First-principles data

compound	system	method	remark	transition level above valence band of Al0.25Ga0.75N (0/-1) [eV]
Ga-on-Si substitution near the SiO2/polar Al0.25Ga0.75N interfaces	1.2 Å into the amorphous SiO2 from interface 2, the N face, (000-1), of Al0.25Ga0.75N against SiO2, at a site bonded to 1 N + 3 O	HISS	one site in one model; a metastable level in HSE06; the same calculation in HSE06 missed its lab check	1.09